Mg$_6$Pd$_8$PbAs (P2/m) by PET-OMAD-S (machine-learned potential) -> heat of formation -0.6 eV per atom